First-principles data

crystal  symmetry  method  plasma frequency [eV]  rms Fermi velocity [×10⁵ m/s]  resistivity times mean free path [×10⁻¹⁶ Ω m²]  lowest plasma frequency [eV]  highest plasma frequency [eV]  resistivity times mean free path along best axis [×10⁻¹⁶ Ω m²]
MgHf3  No. 139  r2SCAN  2.32  2.89  28.8  2.31  2.36  28.1
Au2CuIn  I-4m2  r2SCAN  7.87  12.0  9.81  7.22  8.17  9.36